Computed values

[HSE06] half-Heusler ErPtBi, fixed ErPtSb cell (remark: doubtful: the run may have ended in a false, metastable or unconverged electronic or spin state): net moment = 1.0 μB per atom
[r2SCAN] RhSn2 [Fm-3m]: resistivity at 300 K = 14 μΩ cm
[sX-LDA] AlP [P42/mnm] (remark: without LO-TO splitting): top optical phonon = 480 cm⁻¹
[SevenNet-0 (machine-learned potential)] Hf3Ge3N8 [R-3m]: energy of formation = -0.8 eV per atom
[HSE06] TiCrSi3C5 [P3m1]: elastic Debye temperature = 786.2 K
[PBEsol] FeCo2Ni5 [P2/m]: density of states within about 0.4 eV of the Fermi level = 1.153 states/eV per atom, spin polarisation near the Fermi level = -58.84 %, shear modulus (Hill average) = 112.0 GPa, Young's modulus (Hill average) = 289.1 GPa, highest zone-centre vibration of the computed cell = 289.0 cm⁻¹, largest spin moment on one atom = 2.614 μB
[r2SCAN] MgAuZn2Se4 [I-42m], (001) in-plane biaxial strain of -1.2%: lattice constant a = 5.563 Å, lattice constant c = 12.41 Å, density = 5.774 g/cm³, mean distance to the nearest neighbour = 2.473 Å, shortest distance from Zn to its first shell of neighbours = 2.440 Å, longest distance from Zn to its first shell of neighbours = 2.440 Å
[r2SCAN] TiTaGe [I4/mmm]: density of states within about 0.2 eV of the Fermi level = 0.498 states/eV per atom, Drude plasma energy (mean over directions) = 4.043 eV, Drude plasma energy (in the basal plane) = 4.169 eV, Drude plasma energy (along c) = 3.777 eV, resistivity times mean free path, ρλ (mean over directions) = 14.79 10⁻¹⁶ Ω m², resistivity times mean free path, ρλ (in the basal plane) = 14.57 10⁻¹⁶ Ω m²
[r2SCAN] Na3Tl2Br5 [C2/m]: lattice constant a = 15.68 Å, lattice constant b = 4.368 Å, lattice constant c = 11.21 Å, density = 4.667 g/cm³, mean distance to the nearest neighbour = 2.975 Å, β of the conventional cell = 125.6 °
[HSE06] VPt [P4/mmm] (remark: doubtful: it includes the strain energy of another functional's geometry): energy of formation = -0.7 eV per atom
[LDA] ordered In0.75Ga0.25Te0.5Se0.5 [R3m], sheared by +1.5% between the [1-100] and [11-20] axes: energy relative to the unstrained cell = 0.482 meV/atom, shear stress = 0.344 GPa
[r2SCAN] TaSi3C4 [P3m1]: density of states within about 0.2 eV of the Fermi level = 0.289 states/eV per atom